DFT results

Calculations on a (010)-oriented Y₂S₃ surface (No. 62) (3.8 Å thick film) with r²SCAN yield an electron affinity of 3.55 eV.

Calculations on Cu₂NiGeS₄ (No. 42) with PBEsol (remark: doubtful) yield a largest spin moment on one atom of 0.234 μB.

With HSE06, we obtain for a (100)-oriented Rh₂Pd₁₃ surface (No. 2) (9.0 Å thick film) a work function of 4.79 eV.

With r²SCAN, we obtain for the (101) surface of NbPt3Al2 (P4/mmm) (13.7 Å film) a surface energy of 2.00 J/m2.

Calculations on Ba4Mg5La (P4/mmm) with SOGGA (remark: doubtful) yield a density of states within about 0.2 eV of the Fermi level of 0.997 states/eV per atom.

Calculations on bismuth replacing lead (BiPb) (site 1 of 3) in Pb₅SnTe₆ (No. 164) (sublattice concentration 1/15) with r²SCAN yield a computed widest gap near the Fermi level of 0.815 eV and a computed gap between filled and empty levels of 0.000 eV.

With PBEsol, we obtain for palladium replacing copper (PdCu) (site 3 of 3) in Cu₂C₃S₃ (No. 2) (sublattice concentration 1/8) a density of states within about 0.4 eV of the Fermi level of 0.265 states/eV per atom.

Calculations on arsenic replacing tellurium (AsTe) (site 1 of 4) in HfTiSe₂Te₂ (No. 156) (sublattice concentration 1/12) with vdW-DF-cx yield a density of states within about 0.4 eV of the Fermi level of 0.383 states/eV per atom.

Calculations on a (100)-oriented ScFeC₂ surface (No. 129) (5.0 Å thick film) with r²SCAN yield a net moment of 0.57 μB/atom.

With MS-B86bl, we obtain for PbFe₂SnO₆ (No. 31) (remark: not the ground state) a density of states within about 0.4 eV of the Fermi level of 0.346 states/eV per atom, a spin polarisation near the Fermi level of -32.32 % and a largest spin moment on one atom of 3.308 μB.

With HSE06, we obtain for a (010)-oriented Pb₃SnSe₂Te₂ surface (No. 8) (4.4 Å thick film) an electron affinity of 3.27 eV.

Calculations on the (100) surface of BiSb3Se6 (P21/m) (11.4 Å film) with r²SCAN yield a surface energy of 0.18 J/m2.

Calculations on neutral antisite lead on the titanium sublattice (PbTi) in Pb₃Ti₂SnO₉ (No. 25) (30-atom supercell, elemental reference states) with PBEsol yield a defect formation energy of 7.69 eV.

With HSE06, we obtain for a (100)-oriented EuRh₂Ge₂ surface (No. 139) (6.2 Å thick film) a work function of 4.02 eV.

With MACE-MPA-0 (machine-learned potential), we obtain for Sc₈Ni₆InSn (No. 10) (remark: doubtful: the cell and its end members may not have kept one structure) an energy of mixing from Sc4Ni3In and Sc4Ni3Sn in the R-3m structure of -0.210 meV/atom.

Calculations on a (112̄0)-oriented CoNi₂Zn surface (No. 166) (6.3 Å thick film) with PBEsol yield a mean distance to the nearest neighbour of 2.382 Å, a distance between the film's outermost nuclei of 5.356 Å and a shortest distance between two atoms of 2.288 Å.

Calculations on Nb₃Ti₃Ge₂Si (No. 189) with LDA (remark: doubtful: it includes the strain energy of another functional's geometry) yield an energy of formation of -0.65 eV/atom.

With r²SCAN, we obtain for RuIr₃O₈ (No. 148) a density of states within about 0.4 eV of the Fermi level of 0.601 states/eV per atom.

With BEEF-vdW, we obtain for NaScP₂O₇ (No. 5) (remark: doubtful: it includes the strain energy of another functional's geometry) an energy of formation of -2.66 eV/atom.

With PBEsol, we obtain for tantalum replacing niobium (TaNb) (6-fold site) in Nb₃Si₂ (No. 127) (sublattice concentration 1/18) a density of states within about 0.4 eV of the Fermi level of 0.593 states/eV per atom.

With TASK, we obtain for Rb₂TiBr₂Cl₄ (No. 139) (remark: doubtful) a mean electron mass of 3.74 m_e.

Calculations on a thin (100)-oriented layer of Mg₂TaN₃ (~10 Å thick ({11-20} of the parent hexagonal lattice)) with PBEsol yield an ionization energy of 4.79 eV.

With HSE06, we obtain for Mg₂HfPb (No. 123) a density of states within about 0.4 eV of the Fermi level of 0.395 states/eV per atom.

Calculations on silicon replacing carbon (SiC) (next to 3 Hf and 3 Zr) in Hf₃ZrC₂N₂ (No. 160) (sublattice concentration 1/8) with r²SCAN+D3(BJ) yield a density of states within about 0.4 eV of the Fermi level of 0.230 states/eV per atom.